Compound	Space group	System	Theory	Hole mass (harmonic mean over directions) [m_e]
AlZn2LiSe4	I-4, no. 82	at the lattice parameters of LiCd2AlSe4	rSCAN	0.498